rev-vdW-DF2 predicts that B₂H₆ adsorbed on the clean Ta(110) surface (coverage 0.81 per nm², reacted: split into 2 × BH2 (on Ta) and 2 × H (on Ta), 4 B-H bonds opened) has a length of the shortest adsorbate-to-surface B-Ta bond of 2.29 Å.

RPBE//rev-vdW-DF2 predicts that Al(CH₃)₂ClF adsorbed on an aluminum-terminated γ-TiAl(110) slab (remark: the same calculation in rev-vdW-DF2 missed its lab check) has a formation energy w.r.t. Al(s) + CH₄(g) + HCl(g) + HF(g) + H₂(g) of -2.09 eV.

DFT (LDA) gives an antiparallel PtSe₂ bilayer undergoing an interlayer translation from the AbC AcB to the AbC BaC registry (under a normal load of 1 GPa, stacking sequence read from the bottom, uppercase = anion) (remark: not checked against measurements) a 2D elastic coefficient C11 for an individual layer of 75.3 N/m and a 2D elastic coefficient C12 for an individual layer of 20.8 N/m.

r²SCAN+rVV10 gives the reaction N(surface) + 3/2 F2(g) → 3 F(surface) + 1/2 N2(g) on rearranged form of amorphous Si3N4 with F and NH, after replacing 2.6 N per nm² by 3 F each (1.16 nm² cell) (remark: not checked against measurements; a rebuilt layer, which a real surface needn't reach; its edge-sharing tetrahedra may be unusually reactive; one patch of a glass that a learned potential made) an average reaction energy from zero to this coverage of -11.73 eV.